1. PbSiGe2 (P-4m2), -1% biaxial strain in the (001) plane: DFT (r2SCAN) lattice strain perpendicular to the (001) planes 0.841 %
2. tetragonal Ga4PAs3 (I-42m), -1.5% isotropic strain within the (001) plane: DFT-PBE lattice strain perpendicular to the (001) planes 1.251 %
3. rutile HfO2 (P4_2/mnm), +3.6% isotropic strain within the (001) plane: DFT-PBE lattice strain perpendicular to the (001) planes -1.919 %
4. tetragonal Cu6TaVSe8 (P-4m2), +2% isotropic strain within the (001) plane: DFT-PBEsol lattice strain perpendicular to the (001) planes -0.817 %
5. tetragonal TaNb3C2N2 (I4/mmm), -1% isotropic strain within the (001) plane: DFT (r2SCAN) lattice strain perpendicular to the (001) planes 0.409 %
6. tetragonal KInSe2 (I-42d), -2% isotropic strain within the (001) plane: DFT-PBE lattice strain perpendicular to the (001) planes 4.747 %
7. tetragonal La3TiAl2O9 (P4/mmm), +1% isotropic strain within the (001) plane: DFT-PBEsol lattice strain perpendicular to the (001) planes -0.832 %
8. tetragonal Pt5InP (P4/mmm), +1.5% isotropic strain within the (001) plane: DFT-PBEsol lattice strain perpendicular to the (001) planes -1.383 %
9. tetragonal Fe2Pt3Co3 (P4mm), +0.8% isotropic strain within the (001) plane: DFT-PBEsol lattice strain perpendicular to the (001) planes -0.995 %
10. tetragonal HfZr3O8 (I-42m), -2.4% isotropic strain within the (001) plane: DFT-PBE lattice strain perpendicular to the (001) planes 1.211 %
11. Zr2TiMoN4 (I-4m2), +1% biaxial strain in the (001) plane: DFT (r2SCAN) lattice strain perpendicular to the (001) planes -0.417 %
12. tetragonal RuO2 (P4_2/mnm), -1% isotropic strain within the (001) plane: DFT-PBEsol lattice strain perpendicular to the (001) planes 0.736 %
13. tetragonal TaSbV2O10 (P4), +1.6% isotropic strain within the (001) plane: DFT-PBEsol lattice strain perpendicular to the (001) planes -0.231 %
14. tetragonal TiMo3Co8 (P-4m2), +2% isotropic strain within the (001) plane: DFT-PBEsol lattice strain perpendicular to the (001) planes -1.756 %
15. tetragonal Hf2PdH2 (I4/mmm), -1.5% isotropic strain within the (001) plane: DFT-PBE lattice strain perpendicular to the (001) planes 2.156 %
16. TiNb3CN3 (P4/mmm), +2% biaxial strain in the (001) plane: DFT (r2SCAN) lattice strain perpendicular to the (001) planes -1.182 %
17. tetragonal PtPdAu6 (P4/mmm), -1.2% isotropic strain within the (001) plane: DFT-PBE lattice strain perpendicular to the (001) planes 2.057 %
18. orthorhombic PtAgCuAl (Pmmm), +1% isotropic strain within the (001) plane: DFT-PBEsol (remark: doubtful) lattice strain perpendicular to the (001) planes -1.200 %
19. tetragonal Ta3W2C5 (I4/mmm), +1.6% isotropic strain within the (001) plane: DFT-PBE lattice strain perpendicular to the (001) planes -0.665 %
20. In2GaSb3 (I-4m2), +1% biaxial strain in the (001) plane: DFT-PBE lattice strain perpendicular to the (001) planes -1.023 %
21. Ni2PCl (P-4m2), +2% biaxial strain in the (001) plane: DFT-PBE lattice strain perpendicular to the (001) planes -1.354 %
22. beta-MoNi4, +0.5% isotropic strain within the (001) plane: DFT-PBE lattice strain perpendicular to the (001) planes -0.622 %
23. tetragonal LaYPt4Ga4 (P4mm), -1% isotropic strain within the (001) plane: DFT-PBEsol lattice strain perpendicular to the (001) planes 1.268 %
24. tetragonal MoCrNi2 (P4/mmm), -1.2% isotropic strain within the (001) plane: DFT-PBE (remark: doubtful) lattice strain perpendicular to the (001) planes 1.277 %
25. tetragonal Zr3TiN4 (P4/mmm), +0.75% isotropic strain within the (001) plane: DFT-PBE lattice strain perpendicular to the (001) planes -0.368 %
26. tetragonal MoGeSi (I4mm), -0.75% isotropic strain within the (001) plane: DFT-PBEsol lattice strain perpendicular to the (001) planes 0.339 %
27. tetragonal AgI, +1.5% isotropic strain within the (001) plane: PBE+D3(BJ) lattice strain perpendicular to the (001) planes -2.352 %
28. tetragonal In2AsSb (P-4m2), +1% isotropic strain within the (001) plane: DFT-PBEsol lattice strain perpendicular to the (001) planes -1.251 %
29. tetragonal Sn2GeSi (P-4m2), +1% isotropic strain within the (001) plane: DFT-PBEsol lattice strain perpendicular to the (001) planes -0.950 %
30. tetragonal Ga2PSb (P-4m2), +0.5% isotropic strain within the (001) plane: DFT-PBEsol lattice strain perpendicular to the (001) planes -0.437 %
31. orthorhombic LiZr2NiIn (Cmmm), -0.5% isotropic strain within the (001) plane: DFT-PBE lattice strain perpendicular to the (001) planes 0.549 %
32. tetragonal Ba2TiSnO6 (P4/mmm), -1.5% isotropic strain within the (001) plane: DFT-PBEsol lattice strain perpendicular to the (001) planes 1.038 %